Calculated properties

hexagonal gallium nitride, nearest-neighbor v_Ga–Mn_Ga pair, charge -3, spin 2, about Cs symmetry, nucleus: Ga with 4 N at 1.90 to 1.95 Å, 3.23 Å from the atom with the most spin by HSE06 (remark: may be spin-contaminated) => ⁶⁹Ga quadrupolar coupling constant CQ -11.9 MHz, EFG asymmetry (Vxx − Vyy)/Vzz 0.05, Voronoi atomic spin population ρ 0.010 electrons, s-projected spin magnetization within the atom's PAW sphere 0.004 electrons, site-projected net spin of p character (PAW sphere) 0.005 electrons, d contribution to the site's PAW-sphere spin magnetisation 0.002 electrons